First-principles data

Crystal	Space group	Theory	Result
YbHfRh2	P4/mmm	r2SCAN	first-neighbor distance r(Hf–Rh) 2.76 Å; first-neighbor distance r(Yb–Rh) 3.00 Å
β-NaTiO₅P	-	r2SCAN	first-neighbor distance r(P–O) 1.53 Å; first-neighbor distance r(Ti–O) 1.74 Å; first-neighbor distance r(Na–O) 2.36 Å